Computed values

GGA-PBEsol gives HfNb3N2 (space group P4mm) (on the lattice of HfW3N2) a second-order elastic constant C33 of 501.2 GPa, a second-order elastic constant C44 of 95.84 GPa, a Poisson's ratio (Voigt–Reuss–Hill average) of 0.316, an aggregate compressional wave velocity V_P of 6.686 km/s, a transverse elastic wave velocity in the polycrystal of 3.465 km/s and an elastic-constant Debye temperature T_D of 499.0 K.

r²SCAN gives Mg2Sc2O5 (space group P6_3/mmc) a second-order elastic constant C33 of 246.8 GPa, a second-order elastic constant C44 of 56.58 GPa, a Poisson's ratio (Voigt–Reuss–Hill average) of 0.323, an aggregate compressional wave velocity V_P of 8.386 km/s, a transverse elastic wave velocity in the polycrystal of 4.287 km/s and an elastic-constant Debye temperature T_D of 620.4 K.

r²SCAN predicts that Ba4As2O (space group I4mm) has a second-order elastic constant C33 of 65.79 GPa, a second-order elastic constant C44 of 16.15 GPa, a Poisson's ratio (Voigt–Reuss–Hill average) of 0.289, an aggregate compressional wave velocity V_P of 3.606 km/s, a transverse elastic wave velocity in the polycrystal of 1.964 km/s and an elastic-constant Debye temperature T_D of 203.3 K.

HSE06 gives Ir4Zn3Si (space group I4/mmm) a second-order elastic constant C33 of 364.7 GPa, a second-order elastic constant C44 of 119.2 GPa, a Poisson's ratio (Voigt–Reuss–Hill average) of 0.299, an aggregate compressional wave velocity V_P of 5.080 km/s, a transverse elastic wave velocity in the polycrystal of 2.720 km/s and an elastic-constant Debye temperature T_D of 382.1 K.

HSE06 gives BaMgPH (space group P4/nmm) a second-order elastic constant C33 of 53.62 GPa, a second-order elastic constant C44 of 27.91 GPa, a Poisson's ratio (Voigt–Reuss–Hill average) of 0.224, an aggregate compressional wave velocity V_P of 4.683 km/s, a transverse elastic wave velocity in the polycrystal of 2.794 km/s and an elastic-constant Debye temperature T_D of 328.7 K.

HSEsol predicts that V3CrC4 (space group P4/mmm) has a second-order elastic constant C33 of 782.0 GPa, a second-order elastic constant C44 of 223.0 GPa, a Poisson's ratio (Voigt–Reuss–Hill average) of 0.222, an aggregate compressional wave velocity V_P of 10.61 km/s, a transverse elastic wave velocity in the polycrystal of 6.338 km/s and an elastic-constant Debye temperature T_D of 1028 K.

GGA-PBEsol predicts that TiIrGa (space group P6_3/mmc) has a second-order elastic constant C33 of 311.9 GPa, a second-order elastic constant C44 of 26.96 GPa, a Poisson's ratio (Voigt–Reuss–Hill average) of 0.375, an aggregate compressional wave velocity V_P of 4.834 km/s, a transverse elastic wave velocity in the polycrystal of 2.163 km/s and an elastic-constant Debye temperature T_D of 298.3 K.

r²SCAN predicts that Ni2CoCuSn4 (space group P-3m1) has a second-order elastic constant C33 of 204.6 GPa, a second-order elastic constant C44 of 76.49 GPa, a Poisson's ratio (Voigt–Reuss–Hill average) of 0.301, an aggregate compressional wave velocity V_P of 4.716 km/s, a transverse elastic wave velocity in the polycrystal of 2.517 km/s and an elastic-constant Debye temperature T_D of 323.7 K.

HSE03 gives Mg2RhAl3 (space group R-3m) a second-order elastic constant C33 of 224.7 GPa, a second-order elastic constant C44 of 65.99 GPa, a Poisson's ratio (Voigt–Reuss–Hill average) of 0.233, an aggregate compressional wave velocity V_P of 6.878 km/s, a transverse elastic wave velocity in the polycrystal of 4.057 km/s and an elastic-constant Debye temperature T_D of 523.5 K.

GGA-PBEsol predicts that Li2RaGeSe4 (space group I-42m) has a second-order elastic constant C33 of 45.57 GPa, a second-order elastic constant C44 of 15.82 GPa, a Poisson's ratio (Voigt–Reuss–Hill average) of 0.295, an aggregate compressional wave velocity V_P of 3.419 km/s, a transverse elastic wave velocity in the polycrystal of 1.845 km/s and an elastic-constant Debye temperature T_D of 207.0 K.

GGA-PBEsol gives CdMg3S3Te (space group R3m) a second-order elastic constant C33 of 82.53 GPa, a second-order elastic constant C44 of 13.83 GPa, a Poisson's ratio (Voigt–Reuss–Hill average) of 0.362, an aggregate compressional wave velocity V_P of 4.675 km/s, a transverse elastic wave velocity in the polycrystal of 2.174 km/s and an elastic-constant Debye temperature T_D of 248.0 K.

r²SCAN gives Mg3Pt2Cd2 (space group R-3m) a second-order elastic constant C33 of 117.9 GPa, a second-order elastic constant C44 of 20.36 GPa, a Poisson's ratio (Voigt–Reuss–Hill average) of 0.395, an aggregate compressional wave velocity V_P of 3.689 km/s, a transverse elastic wave velocity in the polycrystal of 1.537 km/s and an elastic-constant Debye temperature T_D of 193.9 K.

r²SCAN predicts that Sr2IrPt3Al4 (space group P-4m2) has a second-order elastic constant C33 of 149.9 GPa, a second-order elastic constant C44 of 48.84 GPa, a Poisson's ratio (Voigt–Reuss–Hill average) of 0.328, an aggregate compressional wave velocity V_P of 4.303 km/s, a transverse elastic wave velocity in the polycrystal of 2.176 km/s and an elastic-constant Debye temperature T_D of 270.3 K.

GGA-PBEsol gives Rh4Zn3P (space group I4/mmm) a second-order elastic constant C33 of 289.3 GPa, a second-order elastic constant C44 of 58.06 GPa, a Poisson's ratio (Voigt–Reuss–Hill average) of 0.351, an aggregate compressional wave velocity V_P of 5.462 km/s, a transverse elastic wave velocity in the polycrystal of 2.619 km/s and an elastic-constant Debye temperature T_D of 374.3 K.

r2SCAN+D3(BJ) predicts that Hf2PtS6 (space group R-3) has a second-order elastic constant C33 of 34.74 GPa, a second-order elastic constant C44 of 9.34 GPa and a Poisson's ratio (Voigt–Reuss–Hill average) of 0.271.

GGA-PBEsol gives Zn4O3Se (space group I-42m) (using the Zn4O3S cell parameters) a second-order elastic constant C33 of 151.2 GPa, a second-order elastic constant C44 of 47.38 GPa, a Poisson's ratio (Voigt–Reuss–Hill average) of 0.396, an aggregate compressional wave velocity V_P of 5.466 km/s, a transverse elastic wave velocity in the polycrystal of 2.272 km/s and an elastic-constant Debye temperature T_D of 322.2 K.

GGA-PBEsol predicts that BaNi2Si (space group P6_3/mmc) has a second-order elastic constant C33 of 120.5 GPa, a second-order elastic constant C44 of 12.31 GPa, a Poisson's ratio (Voigt–Reuss–Hill average) of 0.335, an aggregate compressional wave velocity V_P of 4.429 km/s, a transverse elastic wave velocity in the polycrystal of 2.207 km/s and an elastic-constant Debye temperature T_D of 275.4 K.

BEEF-vdW gives Li2PdBr6 (space group R-3) a second-order elastic constant C33 of 16.52 GPa, a second-order elastic constant C44 of 2.45 GPa and a Poisson's ratio (Voigt–Reuss–Hill average) of 0.292.

r²SCAN predicts that Sc4MnPd2Zn (space group R-3m) has a second-order elastic constant C33 of 175.3 GPa, a second-order elastic constant C44 of 43.80 GPa, a Poisson's ratio (Voigt–Reuss–Hill average) of 0.318, an aggregate compressional wave velocity V_P of 5.221 km/s, a transverse elastic wave velocity in the polycrystal of 2.698 km/s and an elastic-constant Debye temperature T_D of 347.2 K.

r²SCAN gives Ta2Mn3Au (space group P63/mmc) a second-order elastic constant C33 of 384.0 GPa, a second-order elastic constant C44 of 88.69 GPa, a Poisson's ratio (Voigt–Reuss–Hill average) of 0.324, an aggregate compressional wave velocity V_P of 5.247 km/s, a transverse elastic wave velocity in the polycrystal of 2.675 km/s and an elastic-constant Debye temperature T_D of 371.0 K.

rVV10 predicts that TiPt2S3Se3 (space group P3m1) has a second-order elastic constant C33 of 35.48 GPa, a second-order elastic constant C44 of 20.06 GPa and a Poisson's ratio (Voigt–Reuss–Hill average) of 0.244.

HSE06 predicts that SrPd2CdAl (space group I-4m2) (on the lattice of SrPd2GaAl) has a second-order elastic constant C33 of 136.0 GPa, a second-order elastic constant C44 of 25.37 GPa, a Poisson's ratio (Voigt–Reuss–Hill average) of 0.406, an aggregate compressional wave velocity V_P of 4.114 km/s, a transverse elastic wave velocity in the polycrystal of 1.639 km/s and an elastic-constant Debye temperature T_D of 202.3 K.

r²SCAN gives Na2ThP2 (space group P-3m1) a second-order elastic constant C33 of 67.10 GPa, a second-order elastic constant C44 of 31.51 GPa, a Poisson's ratio (Voigt–Reuss–Hill average) of 0.234, an aggregate compressional wave velocity V_P of 4.564 km/s, a transverse elastic wave velocity in the polycrystal of 2.688 km/s and an elastic-constant Debye temperature T_D of 305.1 K.

GGA-PBEsol predicts that NaCd2InS4 (space group I-42m) (using the AgCd2InS4 cell parameters) has a second-order elastic constant C33 of 69.97 GPa, a second-order elastic constant C44 of 15.88 GPa, a Poisson's ratio (Voigt–Reuss–Hill average) of 0.422, an aggregate compressional wave velocity V_P of 4.221 km/s, a transverse elastic wave velocity in the polycrystal of 1.554 km/s and an elastic-constant Debye temperature T_D of 181.2 K.

r²SCAN predicts that Ru4Ni5 (space group I4/mmm) (on the lattice of Fe4Ni5) has a second-order elastic constant C33 of 537.6 GPa, a second-order elastic constant C44 of 216.8 GPa, a Poisson's ratio (Voigt–Reuss–Hill average) of 0.314, an aggregate compressional wave velocity V_P of 7.011 km/s, a transverse elastic wave velocity in the polycrystal of 3.654 km/s and an elastic-constant Debye temperature T_D of 544.5 K.

r²SCAN predicts that Ta2V3Rh (space group R-3m) has a second-order elastic constant C33 of 392.0 GPa, a second-order elastic constant C44 of 83.01 GPa, a Poisson's ratio (Voigt–Reuss–Hill average) of 0.333, an aggregate compressional wave velocity V_P of 5.503 km/s, a transverse elastic wave velocity in the polycrystal of 2.755 km/s and an elastic-constant Debye temperature T_D of 373.3 K.

GGA-PBEsol gives wurtzite Si0.5Ge0.5 a second-order elastic constant C33 of 189.7 GPa, a second-order elastic constant C44 of 44.26 GPa, a Poisson's ratio (Voigt–Reuss–Hill average) of 0.221, an empirically estimated Vickers hardness of 8.460 GPa, an aggregate compressional wave velocity V_P of 6.333 km/s and a transverse elastic wave velocity in the polycrystal of 3.788 km/s.

GGA-PBEsol predicts that YGaGe (space group P6_3/mmc) has a second-order elastic constant C33 of 120.5 GPa, a second-order elastic constant C44 of 59.93 GPa, a Poisson's ratio (Voigt–Reuss–Hill average) of 0.306, an aggregate compressional wave velocity V_P of 4.451 km/s, a transverse elastic wave velocity in the polycrystal of 2.351 km/s and an elastic-constant Debye temperature T_D of 288.6 K.

HSE06 predicts that Cs2TiWN4 (space group I-4) has a second-order elastic constant C33 of 116.4 GPa, a second-order elastic constant C44 of 51.39 GPa, a Poisson's ratio (Voigt–Reuss–Hill average) of 0.290, an aggregate compressional wave velocity V_P of 4.810 km/s, a transverse elastic wave velocity in the polycrystal of 2.617 km/s and an elastic-constant Debye temperature T_D of 319.2 K.

GGA-PBEsol gives SnHg2STe2 (space group P3m1) a second-order elastic constant C33 of 44.05 GPa, a second-order elastic constant C44 of 13.83 GPa, a Poisson's ratio (Voigt–Reuss–Hill average) of 0.343, an aggregate compressional wave velocity V_P of 2.661 km/s, a transverse elastic wave velocity in the polycrystal of 1.301 km/s and an elastic-constant Debye temperature T_D of 137.6 K.

rVV10 predicts that MgCo4In3 (space group P4/mmm) has a second-order elastic constant C33 of 185.0 GPa, a second-order elastic constant C44 of 86.37 GPa, a Poisson's ratio (Voigt–Reuss–Hill average) of 0.276, an aggregate compressional wave velocity V_P of 5.060 km/s, a transverse elastic wave velocity in the polycrystal of 2.815 km/s and an elastic-constant Debye temperature T_D of 378.4 K.

PBEsol+D3 gives TeBiCl (space group P3m1) (remark: doubtful: it relaxed to a cell whose proportions differ from the given one's by over 8%) a second-order elastic constant C33 of 39.33 GPa, a second-order elastic constant C44 of 24.27 GPa and a Poisson's ratio (Voigt–Reuss–Hill average) of 0.283.